Calculated properties

According to r2SCAN+rVV10, the ligand transfer F* + AlCl3 → Cl* + AlFCl2, which hands Cl to a top La atom (originally bonded to 9 F) on LaF3 surface with (0001) orientation (simulation cell with a 1.33 nm² cross-section parallel to the surface) has a Bader atomic charge of the reacting lanthanum atom in the transition-state structure of 2.36 e, a Bader atomic charge of the reacting fluorine atom in the transition-state structure of -0.88 e, a Bader atomic charge of the reacting aluminum atom in the transition-state structure of 2.53 e and a Bader atomic charge of the reacting chlorine atom in the transition-state structure of -0.76 e.
According to HSE06 on r2SCAN geometries, an In atom (bonded to 6 O at 2.12 to 2.43 Å) in non-crystalline In-Zn oxide of metal composition In:Zn = 5:1 (defect-free quenched configuration #4) (remark: such values missed their lab check, which had only other elements; a learned potential made the glass) has a nuclear quadrupole interaction constant C_Q(¹¹⁵In) of -257 MHz.
According to HISS, an O vacancy with added F near the interface of Al2O3 on As-terminated In0.5Ga0.5As(001) (1.8 Å into the amorphous Al2O3 from interface 1, the upper As-terminated (001) face of In0.5Ga0.5As against Al2O3) (remark: one site in one model; a metastable level in HSE06; the same calculation in HSE06 missed its lab check) has a thermodynamic charge transition level ε(0/-1) referenced to the In0.5Ga0.5As valence band maximum of 0.52 eV.
At the harmonic transition-state theory on r2SCAN+rVV10//rev-vdW-DF2 level, SiHCl3* → SiCl3* + H* on Si-terminated C54-TiSi2(111) with 8.8 Br/nm² preadsorbed (1.36 nm² of surface per periodic cell) (remark: the same calculation in rev-vdW-DF2 missed its lab check on clean surfaces' barriers; the layer has a lower arrangement that the search missed; the surface itself rearranges; the search may have missed a lower arrangement of the layer; may include a further rebuilding of the surface; the layer is metastable; may be too fast, as any rise to the separated fragments isn't counted) shows a log10 γ (reaction probability per gas-phase collision with the surface, no blocking by the layer, 300 °C) of -15.5.
At the r2SCAN meta-GGA level, an O atom (bonded to 2 In, 1 Ga and 1 Zn; 3.48 Å from the defect) at interstitial H (charge +1; as a hydroxyl; nearest metals Ga at 2.4 Å, Zn at 2.6 Å, In at 2.7 Å, Ga at 3.2 Å and Zn at 3.3 Å) in amorphous InGaZnO4 of low density (4.75 g/cm³) (remark: not checked against measurements; a learned potential made the glass; includes a lasting rearrangement of the glass; without the cell's charged background, about 0.2 eV higher per unit of positive charge; with the core hole its sign may differ) shows an O 1s binding energy shift without final-state effects, relative to the O average in the defect-free film of -0.16 eV and an O 1s binding energy shift without final-state effects, relative to the same atom in the absence of the defect of -0.11 eV.
According to harmonic transition-state theory on RPBE//rev-vdW-DF2, PF2O(ads) → PF2(ads) + O(ads) on the Rh(100) surface has a log10(k1/s⁻¹), forward step, T = 200 °C of -0.7, a log10(k1/s⁻¹), forward step, T = 300 °C of 1.7, a log10(k1/s⁻¹), forward step, T = 400 °C of 3.4 and a log10 of the reverse rate constant in s⁻¹ at 300 °C, per site at unit coverages of 4.3.
At the HSE06 on r2SCAN geometries level, an O atom (bonded to 2 In and 2 Zn at 2.02 to 2.20 Å) in non-crystalline In-Zn oxide of metal composition In:Zn = 1:2 (defect-free quenched configuration #5) (remark: such values missed their lab check; a learned potential made the glass) shows an electric quadrupole coupling constant C_Q of the O-17 nucleus of -3.31 MHz.
According to RPBE//rev-vdW-DF2, the reaction Al(iPr-amd)(C2H5)2* → Al(iPr-amd)(C2H5)* + C2H5* on Al-terminated Ni2Al3(10-11) (iPr-amd: N,N'-diisopropylacetamidinate) (remark: the reactant is unbound in this method, so this means little) has an ETS − EIS, with the adsorbed reactant as initial state of 1.07 eV.
According to HSE06 hybrid DFT, P on Si's site next to Ti on Hf's site in HfSiO4 (I41/amd) (in its lowest form at each charge) (remark: not checked against measurements) has a lowest principal value of the defect elastic dipole, q = +1, Fermi energy at the valence-band maximum (expansion positive) of -12.9 eV, a middle principal elastic dipole moment at charge +1, Fermi level at VBM (sign convention: positive expands the crystal) of -12.5 eV and a P_max(q = +1, EF = E_VBM), largest eigenvalue of the elastic dipole tensor (positive = expansion) of -12.3 eV.
At the optB88-vdW//rev-vdW-DF2 level, CH3N(CH2)CH3* → CH3N(CH2)CH2* + H* on Al/Cu-terminated θ-CuAl2(101) (remark: the same calculation in rev-vdW-DF2 missed its lab check) shows an ETS − EIS, with the adsorbed reactant as initial state of 1.17 eV.
According to r2SCAN ΔSCF on r2SCAN+rVV10 geometries, a surface Ti atom (bonded to 5 O, and to C of the adsorbate; 1.5 Å below the adsorbate-free surface's top heavy atom) beside intact adsorbed 1,3-dimethylimidazol-2-ylidene on hydroxylated anatase TiO2(001) surface (4.7 terminal OH/nm²) (θ = 0.78 nm⁻²) (remark: the real surface's full reconstruction is left out; its calibration, in a metal, may not carry over; at best metastable, as a reacted form is lower; less sure for a transition metal in a compound) has a Ti 2p3/2 core-level binding energy (CLBE, from the surface's pre-adsorption vacuum level, aligned to one measured peak) of 463.32 eV.
At the HSE06 hybrid DFT level, a platinum-on-titanium substitution (Pt_Ti) in tetragonal perovskite TiPbO3 shows a highest stable charge q of 1 e and a lowest stable charge state of -4 e.
According to HSE06 ΔSCF on r2SCAN geometries, an O atom (neighbours Ga at 1.82 Å (which has 3 O), Ga at 1.86 Å (5 O), Zn at 2.02 Å (5 O); 2.86 Å from the defect) at interstitial H (charge -1; as H on metal; nearest metals Ga at 1.6 Å, Zn at 1.8 Å, Ga at 2.8 Å, Ga at 2.9 Å and In at 3.1 Å) in amorphous indium gallium zinc oxide with an atomic ratio of In:Ga:Zn = 1:4:1 (remark: not checked against measurements; a learned potential made the glass; usually not the lowest form at this charge; includes a lasting rearrangement of the glass; without the cell's charged background, about 0.2 eV higher per unit of positive charge) has an O 1s chemical shift in binding energy, referenced to the average of all O sites in the defect-free film of -0.60 eV.
According to RPBE, an isolated Co adatom on Ru(0001) whose top layer contains Bi at a fraction of 1/4 (remark: the same calculation in r2SCAN+rVV10 missed its lab check on metal adatoms; the adatom is metastable, as it's lower once it enters or rearranges the surface; the clean slab's structure differs between functionals; the added element's arrangement is assumed) has an adatom adsorption energy E_ads (gas-phase atom as zero, negative if bound) of -3.149 eV.
According to r2SCAN with a full core hole, an O atom (neighbours Zn at 1.92 Å (which has 4 O), Ga at 1.96 Å (5 O), Zn at 2.05 Å (4 O), Zn at 2.11 Å (4 O)) in non-crystalline Ga-Zn oxide of metal composition Ga:Zn = 1:5 (quenched, defect-free, sample ID 6, 1 eV broadening applied, energy calibrant: measured ZnO peak) (remark: such values missed their lab check; a learned potential made the glass) has an oxygen K-edge photoabsorption onset (defined by σ reaching 0.25 Mb) of 532.39 eV, a center of gravity of the O K-edge absorption from 528 to 548 eV of 538.60 eV, an O K-edge NEXAFS peak position (1st of 4) of 535.3 eV, an O K-edge XAS peak position (peak 2 of 4) of 540.0 eV, an E_peak (O K-edge absorption, peak 3 of 4) of 543.5 eV and a photon energy of the 4th of 4 absorption maxima at the oxygen K edge of 546.5 eV.
At the r2SCAN+rVV10 level, the band of the bend of OH bonded to two Al (mixed with the Al-O stretch of O bonded to two Al and Zn; the 3rd highest in wavenumber of 4 such; 4 modes per cell) at the reacting site after the step O-SiMe3* + ZnEt2 → O-ZnEt* + SiMe3Et (earlier: SiMe3(NMe2) binds at O-H and loses NMe2 as HNMe2) on hydroxylated α-Al2O3(0001) with a bridging OH density of 15.3 nm⁻² (cell covering 1.4 square nanometres) (remark: the product may have lower forms; less sure, as it couples to atoms that were held) shows a portion of the band attributable to the stated motion of 48 %.
According to LAK on r2SCAN geometries, In2O3 (Ia-3) with Mo on 3.12% of the In sites (9.5×10²⁰ cm⁻³) (periodic array of neutral dopants, site beside 6 O, at the undoped r2SCAN lattice, site symmetry -3, no spin-orbit coupling) (remark: not checked against measurements; another form is close in energy, and other methods may prefer it; dopant states pin the Fermi level, so the carrier count is an estimate) has a total moment μ_tot per dopant of 2.93 μ_B, an on-site magnetic moment of molybdenum of 2.44 μ_B and a contribution of Mo's neighbours to the magnetic moment of 0.07 μ_B.
At the HSE06 on r2SCAN+rVV10 geometries level, non-polar orthorhombic HfO2 (space group Pbcn) co-doped with 6.25 cat.% Y and 3.12 cat.% W (fully relaxed, single Hf29Y2WO64 SQS) (remark: not checked against measurements) shows a theoretical energy band gap (counting any defect levels) of 4.53 eV.
At the DFT (PBEsol) level, Cl substituted on the Ni sublattice at the Si-terminated NiSi2(111) ‖ Si-terminated 3C-SiC(111) coincidence interface (one impurity atom per 1.13 nm², near-coincidence match of 9:13 surface cells, in-plane rotation 13.9°, misfit accommodated by straining SiC 2.9% and 2.9%) (remark: the same calculation in r2SCAN missed its lab check; an idealized interface, with no sites tried inside the SiC; the conductor would break within itself first; includes a transfer of charge that parted faces wouldn't have) shows an effect of solute on work of separation, per solute atom, Rice-Wang (positive = cohesion-enhancing, negative = embrittling), SiC-side fracture surface carrying the solute of -3.74 eV.
At the r2SCAN meta-GGA level, a Zn atom (bonded to 4 O; 3.38 Å from the defect) at an O vacancy (charge +2; the missing O was bonded to 2 Ga and 1 Zn; nearest metals Zn at 2.1 Å, Ga at 2.4 Å, Ga at 2.6 Å, Ga at 2.9 Å and Ga at 3.2 Å) in non-crystalline Ga-Zn oxide of metal composition Ga:Zn = 5:1 (remark: not checked against measurements; a learned potential made the glass; without the cell's charged background, about 0.2 eV higher per unit of positive charge; with the core hole its sign may differ) shows a Zn 1s binding energy shift without final-state effects, relative to the Zn average in the defect-free film of 0.67 eV and a Zn 1s binding energy shift without final-state effects, relative to the same atom in the absence of the defect of -0.02 eV.
According to rev-vdW-DF2, the reaction Ru(Me-amd)2(CO)2* → Ru(CH3NC(CH3)NCH2)(Me-amd)(CO)2* + H* on Al-terminated RuAl(100) precovered with 1.9 Me-amd per nm² (1.61 nm² cell, Me-amd: N,N'-dimethylacetamidinate) has a r(C···H) of the scissile bond in the transition structure of 1.48 angstrom, a magnitude of the TS imaginary frequency with the slab atoms held fixed of 1357 cm⁻¹, a net QTAIM charge on the adsorbate in the transition state of -2.85 e and a ΔE_ZPE‡ for the forward reaction of -0.21 eV.
At the HSE06 hybrid DFT level, P vacancy point defect near the junction of InP(001) and In0.5Ga0.5As lattice-coherent with it in the plane (5.2 Å from interface 1 on the InP side, site with 4 In neighbors) (remark: one site in one model) shows a net magnetic moment (spin only) in charge state +1 of 0.00 μ_B and a nearest In–In spacing across the vacancy for q = +1 of 3.29 angstrom.
At the r2SCAN ΔSCF on r2SCAN+rVV10 geometries level, a C atom (bonded to 3 H and Si) of intact adsorbed SiMe3Cl on F-covered AlN(0001) (3 F per 4 topmost Al) (θ = 1.00 nm⁻²) (remark: its lab check passed, but had no case like this; the slab has an unscreened polarization field; the slab's own field lowers the top's lines by roughly 0.55 eV against the substrate's; at best metastable, as a reacted form is lower; a bond of the surface opens) shows a C 1s core-level binding energy (CLBE, from the surface's pre-adsorption vacuum level, aligned to one measured peak) of 290.73 eV.
According to B3LYP-D4/C-PCM, the third transition state in the aqueous cleavage of the Si-O bond of Si(OSiH3)2(O⁻)-OSiH3 (a cluster model of SiO2 in an alkali) by HF with H3O⁺ (3 further explicit waters, etchant at 1 mol/L, its parts already together, associative path; at this point: Si-O breaks) has a r(Si–O_leaving) of 2.287 angstrom and an imaginary frequency magnitude of 121 cm⁻¹.
At the r2SCAN meta-GGA level, beryllium diffusion via vacancies in IrO2 (P42/mnm) (on the Ir sublattice, in a pair with one Ir vacancy) (remark: not checked against measurements; a structure wasn't relaxed in its final electronic state; a lower path may be missing; activation energies built on it missed their lab check) shows an activation energy for migration in the [1-10] direction of 3.74 eV, an upper limit on the migration energy for diffusion in all three dimensions of 4.19 eV and a highest saddle-point energy for solute jumps, relative to the most stable solute–vacancy pair of 3.74 eV.
At the r2SCAN+rVV10 level, the reaction Hf(NEtMe)4 → Hf(NEtMe)3* + NEtMe* (dissociative adsorption) on bare α-quartz SiO2(0001), closed by siloxane bridges (1.44 nm² cell) (remark: this method missed its lab check on barriers; another bond may react more easily; may be largely strain) shows an activation energy for the back reaction of 0.02 eV.
According to HSE06 on r2SCAN geometries, an O atom (bonded to 3 In and 1 Ga; 3.33 Å from the defect) at an O vacancy with one H 2.1 Å away (charge -1; as H on metal; the missing O was bonded to 3 In and 1 Zn; the metals nearest to the vacant site are Zn at 1.7 Å, In at 1.7 Å, In at 2.1 Å, In at 2.6 Å and Zn at 3.6 Å) in amorphous In-Ga-Zn oxide (In:Ga:Zn = 2:1:2) (remark: such values missed their lab check; a learned potential made the glass; it may ionize in a larger cell; metals trap two of the electrons, and in HSE06 such forms are almost never as stable as charge +1) has an electric quadrupole coupling constant C_Q of the O-17 nucleus of -4.76 MHz.
According to HSE06 on r2SCAN geometries, an O atom (bonded to 3 In; 2.64 Å from the defect) at an O vacancy (charge +2; the missing O was bonded to 2 In and 2 Zn; nearest metals In at 2.1 Å, Zn at 2.4 Å, In at 2.5 Å, Zn at 2.7 Å and Zn at 2.9 Å) in amorphous indium gallium zinc oxide with an atomic ratio of In:Ga:Zn = 5:1:3 (remark: such values missed their lab check; a learned potential made the glass; includes a lasting rearrangement of the glass) has an electric quadrupole coupling constant C_Q of the O-17 nucleus of 4.78 MHz.
According to transition-state theory with Eckart tunneling on PW6B95-D3(BJ)//ωB97X-D3(BJ), the reaction of TaFI4 with HF to form TaF2I3 and HI in the gas phase (remark: the same calculation in ωB97M-V missed its lab check on rates) has a log10(k∞/cm³ molecule⁻¹ s⁻¹) at 100 °C of -14.0, a log10(k∞/cm³ molecule⁻¹ s⁻¹) at 200 °C of -13.8, a log10(k∞/cm³ molecule⁻¹ s⁻¹) at 300 °C of -13.6 and a log10(k∞/cm³ molecule⁻¹ s⁻¹) at 400 °C of -13.5.
At the rev-vdW-DF2 level, the band of the antisymmetric N-H stretch of NH2 bonded to Si (one mode per cell) at the reacting site after the step N-H* + Hf(NEtMe)4 → N-Hf(NEtMe)3* + HNEtMe on β-Si3N4(0001) with surface densities of 6.0 nm⁻² for NH2 and 6.0 nm⁻² for NH (cell covering 1.5 square nanometres) (remark: the product may have lower forms) shows an average bond length for the stretching mode of 1.023 angstrom.
According to HSE06 hybrid DFT, the nitrogen–vacancy pair (v_Ge–N_Ge) in Ge (at the measured lattice, charge -2, spin 1/2, about Cs symmetry, nucleus: N with 3 Ge at 1.94 to 1.95 Å, part of the defect, 4.18 Å from the atom with the most spin) (remark: probably depends on the cell's size; sensitive to the k-mesh) has a nitrogen-14 hyperfine interaction tensor eigenvalue closest to zero of 0.00 MHz, an intermediate-magnitude principal value of the ¹⁴N hyperfine tensor of -0.08 MHz, a largest-magnitude principal value of the ¹⁴N hyperfine tensor of 0.47 MHz and a core spin-polarisation contribution to the ¹⁴N Fermi contact term of -0.18 MHz.
At the harmonic transition-state theory on optB88-vdW//rev-vdW-DF2 level, the decomposition of HCOOH* to COOH* + H* over Ir(111) in the presence of coadsorbed cyclopentadienyl (Cp) at 1.9 nm⁻² (1.61 nm² of surface per periodic cell) (remark: the same calculation in rev-vdW-DF2 missed its lab check on clean surfaces' barriers; the layer has a lower arrangement that the search missed) shows a log10(k1/s⁻¹), forward step, T = 200 °C of 8.1, a log10(k1/s⁻¹), forward step, T = 300 °C of 8.9, a log10(k1/s⁻¹), forward step, T = 400 °C of 9.5 and a log10 of the reverse rate constant in s⁻¹ at 300 °C, per site at unit coverages of 2.0.